La2SSeH2 [P-3m1] by GGA-PBEsol → mean electronic relative permittivity 8.116, long-wavelength refractive index (mean over directions) 2.849, birefringence (extraordinary less ordinary index) -0.049
SnMgCl6 [R-3] by HISS → calculated band gap 4.28 eV